formula  space group  system  method  remark  result
(100)-oriented PtNiGe surface  Pmmn, orthorhombic  7.0 Å thick film  PBEsol  -  electron work function 4.9 eV
TiVO4  P-421m, tetragonal  -  r²SCAN  -  cell length a 4.541 Å; lattice parameter c 5.889 Å
(100)-oriented α-calcium hydride surface  -  11.8 Å thick film  PBE+D3  -  valence band maximum below the vacuum level 5.6 eV
(100)-oriented CsO3Cl surface  Pmn21, orthorhombic  13.1 Å thick film  HSE06@PBE  -  CBM depth below vacuum 0.8 eV
V2CoNiSi2  P-4m2, tetragonal  -  PBE  doubtful  D(E) averaged from about 0.4 eV below to about 0.4 eV above EF 0.727 states/eV per atom; spin polarization around the Fermi energy 37.60 %
Zr4S4TeSe3  -  2D sheet  PBEsol  -  ⟨dNN⟩ 2.601 Å; thickness between the outermost atoms 3.312 Å; cell length a 7.415 Å; avg. distance from Se to its 3 NNs 2.685 Å; avg. distance from Te to its 3 NNs 2.904 Å
selenium  P3121, trigonal  substitutional Br atom, site fraction 1/27  PBEsol  -  energy of substitution 0.5 eV
GeCr2SiTe6  R3, rhombohedral  -  r2SCAN+rVV10  -  theoretical energy band gap 0.4 eV